{"compound": "ZnNi₂Hf", "space_group": "Fm-3m", "method": "DFT-r2SCAN", "shear modulus [GPa]": 52.2, "Young's modulus [GPa]": 142, "Poisson ratio": 0.36, "density [g/cm³]": 11.1, "hydrostatic bulk modulus [GPa]": 170, "universal anisotropy index": 1.1}